Q: What does r2SCAN meta-GGA give for B2ReY (No. 62)?
A: The V/N is 13 Å³/atom.

Q: What does HSE06 hybrid DFT give for BrCdS2Sb (No. 12)?
A: The calculated band-gap energy is 2.3 eV.